Calculated properties

clean a-Al2O3 slab, S atom (in SH; bonded to H, and to Al of the surface) of reacted H2S (split into SH (on Al) and H (on O)), adsorption density 0.90 nm⁻²; HSE06 ΔSCF on r2SCAN+rVV10 geometries (remark: not checked against measurements; one small patch, and a learned potential made the glass; other products may be lower); core-level S 2p3/2 binding-energy shift (relative to S bonded to 2 H in gaseous H2S) -2.53 eV